| Compound | Symmetry | System | Method | Remark | Result |
|---|---|---|---|---|---|
| superlattice of alternating (001) layers of perovskite BaTiO3 and CaTiO3 | - | 1 and 1 cation planes in turn, stress-free, space group Aem2, pseudocubic axes a ≤ b | LDA | the same calculation in PBEsol on the r2SCAN+rVV10 structure missed its lab check | high-frequency dielectric constant along a 6.18; clamped-ion permittivity along the b axis 5.56; clamped-ion dielectric constant in the c direction 6.17 |
| amorphous In-Ga-Zn oxide (In:Ga:Zn = 2:3:1) | - | O atom (bonded to 3 Ga; 3.55 Å from the defect) at an O vacancy holding one H (charge -1; as H on metal; the missing O was bonded to 1 In, 1 Ga and 1 Zn; nearest metals In at 1.8 Å, Zn at 2.1 Å, Ga at 2.3 Å, In at 3.2 Å and In at 3.3 Å) | HSE06 on r2SCAN geometries | such values missed their lab check; a learned potential made the glass; it may ionize in a larger cell; metals trap two of the electrons, and in HSE06 such forms are almost never as stable as charge +1; includes a lasting rearrangement of the glass | C_Q (e²qQ/h) of ¹⁷O 5.97 MHz |
| clean nickel (111) surface | - | ordered monolayer of the thiol C11H25NS (R-SH → RS* + ½ H2, R = 11-aminoundecyl), surface density 5.5 molecules per nm², 2 in each cell | r2SCAN+rVV10 on rev-vdW-DF2 geometries | not checked against measurements | SAM formation energy per molecule vs the unfunctionalized surface and gas-phase precursor (negative if exothermic) -2.81 eV; work function of the surface without the monolayer 5.02 eV |
| α-quartz SiO2 | - | hafnium–copper complex (Hf_Si–Cu_i), charge +2, spin 1/2, about C1 symmetry, nucleus: Si with 4 O at 1.57 to 1.68 Å, 2.77 Å from the atom with the most spin | PBEsol on HSE06 geometries | the isotropic part lacks core polarization | ²⁹Si a_iso 4.47 MHz; anisotropic ²⁹Si hyperfine constant b (A∥ = a + 2b) -0.40 MHz |
| NH4⁺-assisted Si–O cleavage by aqueous HF2⁻ in the Si(OSiH3)(OH)2-OH model of SiO2 | - | microsolvated by 3 additional H2O, c(preassociated etchant) = 1 mol/L, associative path | LC-ωPBE-D3(BJ)/SMD//B3LYP-D4 | this method missed its lab check | ΔG(separated reactants → reactant complex) at 25 °C 17.4 kJ/mol; ΔG at 25 °C from the separated reactants to the first transition state (Si–F bond formation with hydrogen transfer) 47.7 kJ/mol; ΔG(INT1, adduct) at 25 °C relative to separated reactants 33.9 kJ/mol; Gibbs free energy of the second intermediate (adduct) relative to the separated reactants at 25 °C 24.2 kJ/mol; Gibbs free energy of the third intermediate (adduct) relative to the separated reactants at 25 °C 32.0 kJ/mol; Gibbs free energy change from the isolated reactants to transition state 3 (silicon–oxygen bond scission) at 25 °C 38.1 kJ/mol |
| CoSi2(111) without adsorbates, its outer trilayer consisting of one Co plane between two Si planes | - | C atom (bonded to H and 2 C; one of 4 alike) of intact adsorbed HfCp(NMe2)3, θ = 0.91 nm⁻² | RPBE ΔSCF on r2SCAN+rVV10 geometries | not checked against measurements; partly dissociated, with a bond stretched by over 18%; the hole is probably overscreened in this small cell; a charge-transfer final state, so the main line may lie higher | core-level C 1s binding-energy shift (relative to C bonded to H, 2 C and Hf in gaseous HfCp(NMe2)3, after adding the adsorbate-free surface's work function) -0.77 eV |
| CH3OH* → CH3O* + H* on Ru(0001) precovered with 9.8 CO/nm² | - | periodic surface cell of 1.02 square nanometres | harmonic transition-state theory on r2SCAN+rVV10//rev-vdW-DF2 | the same calculation in rev-vdW-DF2 missed its lab check on clean surfaces' barriers; the barrier may be too high, as the path starts above the reactants' lowest state; any barrier to entering the layer is left out | log10 of the reactive sticking coefficient at 300 °C, neglecting site blocking by the layer -1.8 |
| wurtzite-type Al0.67Sc0.33N doped with silicon on 4.17% of the cation sites and carbon on 4.17% of the anion sites | - | zero stress, single Al30Sc16Si2C2N46 SQS, homogeneous polarization switching via the nonpolar h-BN-like phase | HSE06 on r2SCAN+rVV10 geometries | - | computed bandgap energy (at the transition state) 2.22 eV |
| adsorbed CH3CHO on Pt(111) | - | - | optB88-vdW//rev-vdW-DF2 | the same calculation in rev-vdW-DF2 missed its lab check | ΔE_ads (negative for stable adsorption) -0.57 eV; formation energy (gas-phase references: CH4, H2O, H2) 1.92 eV |
| gas-phase dissociative ionization e⁻ + GeH2(NMe2)2 → GeH2(NMe2) + NMe2⁺ (rearranged) + 2 e⁻ | - | - | r2SCAN-D4//ωB97X-D3(BJ) | not checked against measurements | Eth (thermochemical, 0 K) 8.63 eV |
| Co substituting for Al at the coincidence interface of Al-terminated θ-CuAl2(001) with TiN(001) | - | one solute atom per 0.72 nm², matched at 1:4 surface cells, rotated by 0°, TiN strained by 0.3% and 0.3% | r2SCAN | not checked against measurements; an idealized interface, with no sites tried inside the TiN | segregation energy at the TiN fracture surface relative to substitutional solute in bulk CuAl2 (negative if favourable) 2.58 eV |
| amorphous-phase Ga2O3 | - | O atom (bonded to 3 Ga; 3.81 Å from the defect) at interstitial H (charge +1; as a hydroxyl; nearest metals Ga at 2.4 Å, Ga at 2.4 Å, Ga at 2.5 Å, Ga at 2.5 Å and Ga at 2.6 Å) | r2SCAN | such values missed their lab check; a learned potential made the glass | C_Q (e²qQ/h) of ¹⁷O 5.84 MHz; quadrupolar asymmetry parameter ηQ 0.38 |
| t-Hf0.5Zr0.5O2:Sr (P42/nmc) with 6.25% Sr on the cation sublattice and 3.12% charge-compensating V_O on the O sublattice | - | epitaxial constraint: polar phase (001), biaxial strain -2%, orientation of lowest energy for this phase, 1 SQS, Hf15Zr15Sr2O62 | HSE06 on r2SCAN+rVV10 geometries | not checked against measurements; the tetragonal cell is distorted, and is tetragonal only on average | shift of the highest occupied level from its position in the polar Pca2_1 film, using anion alignment 0.02 eV; ΔEC relative to the polar Pca21 film (aligned at the anions) 0.31 eV |
| gaseous TiCl3(O2CH) | - | name: trichloro(formato)titanium | G0W0@ωB97X-D3(BJ)//ωB97X-D3(BJ) | not checked against measurements | EB of occupied level 7 (numbered from the HOMO, degenerate levels grouped) 13.1 eV; EB of occupied level 8 (numbered from the HOMO, degenerate levels grouped) 13.4 eV; EB of occupied level 9 (numbered from the HOMO, degenerate levels grouped) 13.5 eV; EB of occupied level 10 (numbered from the HOMO, degenerate levels grouped) 14.0 eV; EB of occupied level 11 (numbered from the HOMO, degenerate levels grouped) 16.7 eV; EB of occupied level 12 (numbered from the HOMO, degenerate levels grouped) 17.5 eV |
| an adlayer of Cp on Al-terminated Ni2Al3(10-11) | - | 1.93 nm² cell | rev-vdW-DF2 | - | WF at 2.1 per nm² 3.73 eV; mean Bader charge per adsorbate at 2.1 per nm² -1.34 e; WF at 2.6 per nm² 3.81 eV; mean Bader charge per adsorbate at 2.6 per nm² -1.23 e; WF at 3.1 per nm² 3.77 eV; mean Bader charge per adsorbate at 3.1 per nm² -0.96 e |
| the gas-phase protolysis SiH2INH2 + NH3 → SiH2(NH2)2 + HI | - | - | ωB97M-V//ωB97X-D3(BJ) | - | transmission coefficient κ (Eckart tunneling, highest TS, 100 °C) 1; transmission coefficient κ (Eckart tunneling, highest TS, 200 °C) 1; transmission coefficient κ (Eckart tunneling, highest TS, 300 °C) 1; transmission coefficient κ (Eckart tunneling, highest TS, 400 °C) 1 |
| 2H-AlN | - | boron–vacancy complex (B_Al–V_N), charge 0, spin 1/2, about Cs symmetry, nucleus: Al with 4 N at 1.88 to 1.94 Å, 3.01 Å from the atom with the most spin | DD-PBE0 on HSE06 geometries | - | quadrupole coupling constant CQ(²⁷Al) 3.10 MHz; spin-up minus spin-down electron count in the atom's Voronoi cell 0.009 electrons |
| ordered In0.25Al0.75P | P-43m, No. 215 | silicon-on-indium substitution (Si_In), ordered alloy | DD-RSH-CAM | this charge state isn't settled | nearest-neighbor Si-P distance (charge state +1) 2.29 Å; distance of the Si atom from the lattice site, charge +1 0.01 Å; nearest-neighbor Si-P distance (charge state 0) 2.29 Å; distance of the Si atom from the lattice site, charge 0 0.04 Å |
| anatase TiO2(001) hydroxylated to 4.7 terminal OH groups/nm² | - | C atom (in C7H18NSi, which has no bond to the surface; bonded to 3 H and Si; C-Si 1.86 Å) of reacted trimethyl(pyrrolidino)silane (turned into C7H18NSi (with H from the slab, with no bond to the surface)), θ = 0.78 nm⁻² | r2SCAN on r2SCAN+rVV10 geometries | the real surface's full reconstruction is left out; other products may be lower | net Bader charge of the carbon atom in the ground state -0.67 e; Q_Bader of C (final state, incl. core-hole charge) -1.38 e; number of electrons gained by the adsorbate on core-hole formation from Bader analysis, which overestimates the charge transfer 0.06 |
| Y- and V-codoped o-Hf0.5Zr0.5O2 (Pca2₁), Y at 9.38% and V at 9.38% of the cation sublattice | - | stress-free, one Hf13Zr13Y3V3O64 SQS, monodomain, 1 = long axis, 3 = polarization direction with fluorite as the nonpolar reference | PBEsol | not checked against measurements; the polar phase is strongly distorted; functionals disagree widely | effective piezoelectric coefficient d33,f of a clamped film along c -18.65 pm/V |
| alpha-Al2O3 | R-3c, No. 167 | fluorine–zirconium complex (F_O–Zr_Al), charge -1, spin 1/2, about C1 symmetry, nucleus: Al with 1 F at 1.73 Å and 5 O at 1.88 to 1.98 Å, 3.1 Å from the atom with the most spin | PBEsol on HSE06 geometries | the isotropic part lacks core polarization | ²⁷Al isotropic hyperfine coupling constant 20.3 MHz; ²⁷Al anisotropic hyperfine constant b (A∥ = a + 2b) 3.25 MHz |
| SiH3CH3* → SiH2CH3* + H*, Co/Si-terminated CoSi(100), 0.6 iPr-dad nm⁻² precoverage | - | 1.56 nm² cell, iPr-dad: 1,4-diisopropyl-1,4-diazabutadiene | harmonic transition-state theory on r2SCAN+rVV10//rev-vdW-DF2 | the same calculation in rev-vdW-DF2 missed its lab check on clean surfaces' barriers; the slab's lower magnetic state isn't used | log10 of the reactive sticking coefficient at 300 °C, neglecting site blocking by the layer 0.0 |
| N_O near the SiO2/GaN polar-face interfaces | - | SiO2/GaN interface #1 (Ga-polar, (0001)), 1.3 Å on the amorphous SiO2 side, bonded to 1Ga+1Si | HSE06 | one site in one model; a metastable level; this method missed its lab check; includes rebonding | Franck–Condon (vertical) charge transition level, +1 → 0, above the GaN valence band edge 2.15 eV; lattice relaxation energy following the vertical +1 → 0 transition 1.18 eV; Franck–Condon (vertical) charge transition level, 0 → +1, above the GaN valence band edge -0.10 eV; lattice relaxation energy following the vertical 0 → +1 transition 1.07 eV; ΔQ = (Σ mi ΔR_i²)^½ between charge states +1 and 0 6.0 amu^½ Å |
| Ge(111) whose top-layer Ge atoms each carry one H | - | etch step (*Ge)SiH2Cl + H(g) → *Ge• + SiH3Cl(g) (H• breaking the last Si-Ge back bond, from the Si side), in-plane supercell area: 1.25 nm2 | HSE06-D3(BJ)//r2SCAN+rVV10 with a ωB97M-V cluster correction | not checked against measurements | adsorption energy of the reactant in the initial state, negative when bound 0.03 eV; energy of the separated products relative to the separated reactants -1.07 eV; energy of the adsorbed product state with respect to the separated reactants -1.41 eV; E_des(product) 0.34 eV |